Calculated properties

With r²SCAN, we obtain for CoIr5 (space group #65) (remark: not an altermagnet) a spin polarisation of a current along its best direction of 0.00 %, a largest altermagnetic splitting of 0.00 eV and a mean altermagnetic splitting of 0.000 eV. With r²SCAN, we obtain for Fe5Si (space group #164) (remark: not an altermagnet) a spin polarisation of a current along its best direction of 0.00 %, a largest altermagnetic splitting of 0.00 eV and a mean altermagnetic splitting of 0.000 eV.